Computed values

1. Sb2Se2Te (space group R-3m, rhombohedral), free-standing 2D crystal, 3-layer slab: PET-OMat-S+D3(BJ) (machine-learned potential) cleavage energy 0.38 J/m²
2. platinum disulphide (space group P-3m1, trigonal), free-standing 2D crystal, 3-layer slab: PBE+D3(BJ) cleavage energy 0.62 J/m²
3. InSe (space group R3m), sheet, 1 layer: PET-MAD-S 1.6+D3(BJ) (machine-learned potential) cleavage energy 0.30 J/m²
4. Pt2TiS2Se4 (space group Cm, monoclinic), free-standing 2D crystal, 2-layer slab: PBE+D3(BJ) cleavage energy 0.57 J/m²